Simulation summary

Formula	Case	Theory	Remark	¹⁷O quadrupolar coupling constant C_Q [MHz]	η (EFG)
amorphous InGaZnO4 (cooled at 270 K/ps)	O atom (bonded to 1 Ga and 2 Zn; 3.74 Å from the defect) at interstitial H (charge -1; as a hydroxyl; nearest metals Ga at 2.3 Å, Ga at 2.6 Å, In at 2.9 Å, Ga at 2.9 Å and Zn at 3.0 Å)	r2SCAN	such values missed their lab check; a learned potential made the glass; metals trap two of the electrons, and in HSE06 such forms are almost never as stable as charge +1; includes a lasting rearrangement of the glass	4.92	0.62